{"compound": "amorphous SiO2 surface at a coverage of 4.1 OH per nm²", "system": "O atom (in a molecule with no bond to the surface; bonded to C; accepting 2 H bonds from O) of intact adsorbed acetone, surface coverage 0.69 nm⁻²", "method": "PBEsol ΔSCF on r2SCAN+rVV10 geometries", "remark": "not checked against measurements; one small patch, and a learned potential made the glass; the surface is metastable, as it has a lower form; at best metastable, as a reacted form is lower", "core-level O 1s binding-energy shift (relative to O bonded to C in gaseous acetone) [eV]": 0.72}
{"compound": "amorphous InGaZnO4 with a low mass density of 4.75 g cm⁻³", "system": "O atom (neighbours Ga at 1.82 Å (which has 4 O), Zn at 1.97 Å (4 O), Zn at 2.03 Å (4 O); H at 2.29 Å; 2.29 Å from the defect) at an O vacancy holding one H (charge -1; as H on metal; the missing O was bonded to 3 In; nearest metals In at 1.6 Å, In at 1.9 Å, In at 2.1 Å, Zn at 3.0 Å and Zn at 3.3 Å)", "method": "r2SCAN ΔSCF", "remark": "not checked against measurements; a learned potential made the glass; it may ionize in a larger cell; metals trap two of the electrons, and in HSE06 such forms are almost never as stable as charge +1; without the cell's charged background, about 0.2 eV higher per unit of positive charge", "EB(O 1s) − ⟨EB(O 1s, defect-free film)⟩ [eV]": -0.63}
{"compound": "amorphous indium gallium zinc oxide with an atomic ratio of In:Ga:Zn = 1:1:4", "system": "O atom (of those within 4 Å) whose 1s level changes most at an O vacancy holding two H (charge 0)", "method": "r2SCAN ΔSCF", "remark": "not checked against measurements; a learned potential made the glass; some sites include a lasting rearrangement of the glass", "mean O 1s binding energy of 4 sites minus that of all O atoms in the defect-free film [eV]": -0.02, "O 1s BE shift vs. the defect-free film's O mean (lowest of 4 sites) [eV]": -0.41, "ΔBE(O 1s) relative to the O mean in the defect-free film (max of 4 sites) [eV]": 0.45, "1σ spread of the O 1s core-level binding-energy shift over 4 sites [eV]": 0.36}
{"compound": "amorphous indium gallium zinc oxide with an atomic ratio of In:Ga:Zn = 1:1:2", "system": "O atom (of a hydroxyl; neighbours Zn at 1.89 Å (which has 4 O), Zn at 1.94 Å (4 O), In at 2.29 Å (6 O); H at 1.002 Å; 1.0 Å from the defect) at interstitial H (charge -1; as a hydroxyl; nearest metals Zn at 2.6 Å, Zn at 2.6 Å, Ga at 2.6 Å, Ga at 2.6 Å and In at 2.9 Å)", "method": "HSE06 ΔSCF on r2SCAN geometries", "remark": "a learned potential made the glass; metals trap two of the electrons, and in HSE06 such forms are almost never as stable as charge +1; includes a lasting rearrangement of the glass; without the cell's charged background, about 0.2 eV higher per unit of positive charge", "EB(O 1s) − ⟨EB(O 1s, defect-free film)⟩ [eV]": 1.17}
{"compound": "HfO2 on Si(110) with an interfacial SiO2 layer", "system": "O atom (bonded to 2 Si at 1.61 to 1.67 Å with an angle of 139°; 3.3 Å from the defect's centre; 0.7 Å into the amorphous SiO2 from the Si/SiO2 interface at the channel's upper face) at a Si dangling bond (backed by three Si, a centre of the Pb family) (charge 0; spin moment 1 μB; 0.8 Å into the Si from the Si/SiO2 interface at the channel's upper face) in a stack", "method": "HSE06 ΔSCF", "remark": "atoms' shifts narrowly missed their lab check; one small model of the interface; the mean of any spin-split line", "O 1s XPS chemical shift from the mean line inside the amorphous SiO2 on the top face of the channel in the defect-free stack [eV]": -0.42}